First-principles data

1. amorphous HfO2 with no terminating surface groups, reaction [C6H7N]* + MoCl5 → [C6H7N]·MoCl5 at a full inhibitor layer of aniline (bound by aniline → C6H6N* + H*; 1.7 per nm²), 1.19 nm² slab cell, gas phase at 10 Pa: transition-state theory on HSE06-D3(BJ)//r²SCAN+rVV10 (remark: not checked against measurements; one patch of a glass that a learned potential made; with estimated vibrations) log10 of the net rate per site in s⁻¹, ignoring competing reactions (250 °C) -17.9, log10 of the net rate per site in s⁻¹, ignoring competing reactions (400 °C) -9.4, log10 of the net rate per site in s⁻¹, ignoring competing reactions (550 °C) -4.0
2. a-InGaZnO4 model prepared by cooling at 270 K/ps, O atom (bonded to 2 In and 2 Zn; 3.86 Å from the defect) at interstitial H (charge -1; as H on metal; nearest metals In at 1.8 Å, In at 2.8 Å, Zn at 3.1 Å, Ga at 3.1 Å and Zn at 3.3 Å): HSE06 on r²SCAN geometries (remark: such values missed their lab check; a learned potential made the glass; usually not the lowest form at this charge) quadrupole coupling C_Q of ¹⁷O 3.15 MHz
3. bare α-Al2O3(0001), F atom (bonded to C, and to Al of the surface; one of 2 alike) of intact adsorbed hexafluoroacetylacetone (enol), coverage 0.73 per nm²: r²SCAN on r²SCAN+rVV10 geometries (remark: at best metastable, as a reacted form is lower; a bond of the surface opens) Bader charge of F (ground state) -0.69 e, Bader charge of F (with the core hole, counting its charge) 0.02 e, adsorbate's gain of Bader electrons with the core hole (which overstates the charge transfer) 0.14, range of the initial-state F 1s shifts over the like atoms (highest less lowest) 0.18 eV
4. Li_i in a-C:H with 36 at.% H, ground-state site in each structural model, averaged over models: HSE06 on r²SCAN geometries (remark: not checked against measurements; the glass is a bond-switching model; charge or spin leaves the guest in some cells) transition level above valence band (+1/0) 1.61 eV
5. adsorbate-free W(110), C atom (in C5H5; bonded to H and 2 C, and to W of the surface; C-C 1.47 to 1.49 Å, C-surface W 2.14 Å; one of 2 alike) of the adsorbed product of the step RuCp2 → Ru(C5H5)* + C5H5*, 0.88 nm⁻² coverage: r²SCAN ΔSCF on r²SCAN+rVV10 geometries (remark: its lab check passed, but had no case like this; the product may have lower forms) core-level C 1s binding energy (from the Fermi level, calibrated to one measured line) 283.63 eV
6. isolated neutral H–O atom pair, for the lowest-energy unrestricted determinant found: scalar-relativistic r²SCAN net number of unpaired spins (0.25 Å apart) 1, net number of unpaired spins (0.3 Å apart) 1, net number of unpaired spins (0.35 Å apart) 1, net number of unpaired spins (0.4 Å apart) 1, net number of unpaired spins (0.45 Å apart) 1, net number of unpaired spins (0.5 Å apart) 1
7. Nb-substituted orthorhombic Pca2_1 ZrO2 (Nb on 12.5% of cation sites) compensated by vacancies on 3.12% of cation sites, fully relaxed, single Zr27Nb4O64 SQS: HSE06 (remark: not checked against measurements) mean optical permittivity 4.75
8. product complex of the gas-phase ligand exchange Co(CH2CHCH2)(CO)3 + SiH3N(CH3)2 → Co(N(CH3)2)(CO)3 + SiH3CH2CHCH2, calculated as a singlet: ωB97X-D3(BJ) entropy at 298 K and 1 bar relative to the separated reactants -208.4 J/(mol K), total Hirshfeld charge on the first reactant's atoms 0.17 e